Compound & Symmetry & System & Method & Theoretical band gap [eV] \\
\hline
CdZn2S3 & I-4m2 & +3% biaxial strain in the (001) plane & DFT-HSE06 & 2.72 \\
SrCaSSe & R3m & - & r2SCAN+D3(BJ)-ATM & 2.60 \\
AsCl$_2$F & #8 & at 4.5 GPa & HSE06+D3(BJ) & 4.13 \\
Cu$_2$Sc$_3$Zr & #123 & +2.4% biaxial strain in the (001) plane, other dimensions held & DFT-PBEsol & 0.00 \\
Be$_2$HgSe$_4$Zn & #8 & - & DD-RSH-CAM & 2.45 \\
AgAu$_2$Cl$_6$K$_3$ & #12 & - & DD-PBE0 & 7.29 \\
NiCrF6 & R-3 & on the lattice of NiMoF6 & MGGAC & 0.62 \\
AsO$_4$Rb$_2$Tl & #44 & - & DFT (LDA) & 3.42 \\